Simulation summary

formula	symmetry	experimental value	method	result
C5H7O2Tl	Iba2	-	r²SCAN+rVV10 shifted to the HSE06 gap	refractive index na at 589 nm 1.89; refractive index nb at 589 nm 1.86; RI at 589 nm (along c) 1.95
Cs₃BiSb₂O₆	P-3m1, No. 164	-	r²SCAN shifted to the HSE06 gap	ordinary refractive index at 589 nm 2.28; RI at 589 nm (along c) 2.11
Gd₅As₂O₁₀Cl	C2/m, No. 12	-	r²SCAN shifted to the HSE06 gap	refractive index at 589 nm at 5° to the c axis 2.03; refractive index nb at 589 nm 2.09; n(589 nm) nearly ⊥ bc 2.10
rubidium manganese scandium telluride RbMnScTe₃	Cmcm, No. 63	-	r²SCAN+rVV10 shifted to the HSE06 gap	refractive index na at 589 nm 3.64; refractive index nb at 589 nm 2.80; RI at 589 nm (along c) 3.68
C₆H₄LiNO₃	C2/c, No. 15	-	r²SCAN+rVV10 shifted to the HSE06 gap	refractive index nb at 589 nm 1.53; refractive index at 589 nm at 21° to the c axis 1.87; RI at 589 nm (vibration direction 12° from a) 2.15
Rb₂Ge₂S₅	C2/c, No. 15	-	r²SCAN+rVV10 shifted to the HSE06 gap	refractive index at 589 nm at 28° to the c axis 2.13; refractive index nb at 589 nm 2.14; RI at 589 nm (vibration direction 45° from a) 2.15
potassium titanium oxide K₂TiO₃	Cmcm, No. 63	-	r²SCAN shifted to the HSE06 gap	refractive index na at 589 nm 1.77; refractive index nb at 589 nm 1.84; RI at 589 nm (along c) 1.83
CsLiSeO3·2H2O	Cm	-	r²SCAN shifted to the HSE06 gap	principal refractive index at 589 nm (axis nearly normal to the ab plane) 1.58; RI at 589 nm (vibration direction 10° from a) 1.64; refractive index nb at 589 nm 1.65
GeIBr	P3m1, No. 156	-	r²SCAN+rVV10 shifted to the HSE06 gap	ordinary refractive index at 589 nm 2.93; RI at 589 nm (along c) 2.74
Ba₂Cu₄Te₄O₁₁Cl₄	P-1, No. 2	-	r²SCAN shifted to the HSE06 gap	refractive index at 589 nm normal to the ab plane 1.90; real part of the refractive index at 589 nm with the electric field 32° off the b axis 2.03; RI at 589 nm (vibration direction 50° from a) 2.06
Tl₃La(BO₃)₄	R32, No. 155	-	r²SCAN shifted to the HSE06 gap	ordinary refractive index at 589 nm 2.00; RI at 589 nm (along c) 1.88
CaRu(PO₄)₂	C2/m, No. 12	-	r²SCAN shifted to the HSE06 gap	RI at 589 nm (along c) 1.95; real part of the refractive index at 589 nm with the electric field 3° off the b axis 2.02; n(589 nm) nearly ⊥ bc 2.05
C₁₃H₁₄N₆O₆	P-1, No. 2	-	r²SCAN+rVV10 shifted to the HSE06 gap	RI at 589 nm (vibration direction 31° from a) 1.48; refractive index at 589 nm nearly normal to the ac plane 1.87; refractive index at 589 nm at 43° to the c axis 1.95
neodymium bromide Nd₂Br₅	P2₁/m, No. 11	-	r²SCAN+rVV10 shifted to the HSE06 gap	refractive index na at 589 nm 1.93; RI at 589 nm (along c) 2.20; refractive index nb at 589 nm 2.88
KCO₂N₆	P-1, No. 2	-	r²SCAN shifted to the HSE06 gap	real part of the refractive index at 589 nm with the electric field 46° off the b axis 1.60; RI at 589 nm (vibration direction 22° from a) 1.78; refractive index at 589 nm at 10° to the c axis 1.95
Cm₆WO₁₂	R-3, No. 148	-	r²SCAN shifted to the HSE06 gap	ordinary refractive index at 589 nm 2.25; RI at 589 nm (along c) 2.22
C₁₀H₁₀N₈O₆S	C2/c, No. 15	-	r²SCAN+rVV10 shifted to the HSE06 gap	n(589 nm) nearly ⊥ bc 1.53; refractive index nb at 589 nm 1.91; refractive index at 589 nm at 7° to the c axis 2.05
C₅H₁₁CuN₃O₃	P-1, No. 2	-	r²SCAN+rVV10 shifted to the HSE06 gap	RI at 589 nm (vibration direction 30° from a) 1.50; real part of the refractive index at 589 nm with the electric field 34° off the b axis 1.71; refractive index at 589 nm at 36° to the c axis 1.80
inverse spinel MgFe₂O₄	P4₁22, No. 91	MgFe2O4 (magnesioferrite, Fd-3m): refractive index 2.39 (at 589 nm), refractive index 2.38 (approximate, artificial)	r²SCAN+U shifted to the HSE06 gap	ordinary refractive index at 589 nm 2.20; RI at 589 nm (along c) 2.19
W₃Te₂Se₄	P-6m2, No. 187	-	r²SCAN shifted to the HSE06 gap + SOC	ordinary refractive index at 589 nm 4.51; RI at 589 nm (along c) 3.40
manganese tin chloride Mn₅SnCl₁₂	C2/m, No. 12	-	r²SCAN+U+rVV10 shifted to the HSE06 gap	refractive index at 589 nm normal to the ab plane 1.89; refractive index nb at 589 nm 1.96; refractive index na at 589 nm 1.96
barium iron oxide Ba₃Fe₂O₈	C2/m, No. 12	-	r²SCAN+U shifted to the HSE06 gap	refractive index at 589 nm at 9° to the c axis 2.42; refractive index nb at 589 nm 2.47; n(589 nm) nearly ⊥ bc 2.98
silver phosphide AgP₁₀	P-1, No. 2	-	r²SCAN+rVV10 shifted to the HSE06 gap	RI at 589 nm (vibration direction 13° from a) 3.06; real part of the refractive index at 589 nm with the electric field 30° off the b axis 3.54; refractive index at 589 nm at 46° to the c axis 3.91
Ca₃(SeO₄)(TeO₃)₂	P2₁, No. 4	-	r²SCAN shifted to the HSE06 gap	RI (589 nm, ⊥ bc plane) 1.78; RI at 589 nm (along c) 1.86; refractive index nb at 589 nm 1.87